Simulation summary

1. MnFeO(PO$_{4}$) (P4$_{1}$22, no. 91): r2SCAN+U total magnetic moment per atom 0.00 Bohr magnetons per atom
2. CuHfMoS$_{4}$ (Imma, no. 74): HSE06 hybrid DFT (remark: the magnetic order is undecided) total magnetic moment per atom 0.00 Bohr magnetons per atom